formula, space group, case, theory, remark, result
B-Nb2O5, #15, Mo_Nb, r2SCAN meta-GGA, -, "Q_Bader(Mo), q = +1 2.89 e; Q_Bader(Mo), q = 0 2.68 e; Q_Bader(Mo), q = -1 2.50 e; Q_Bader(Mo), q = -2 2.25 e"
Mo(110) slab with an adatom, -, "added Mo atom (originally bonded to 4 Mo) carrying 3 HCOO, 1.75 nm² surface cell", r2SCAN+rVV10, a state may be metastable, "Bader charge of the Mo atom 1.00 e; Q_Bader(ligands, total) -3.46 e; outward displacement of the Mo atom 0.08 angstrom; shortest Mo-surface bond distance, d_min 2.31 angstrom; number of remaining Mo–surface bonds 2"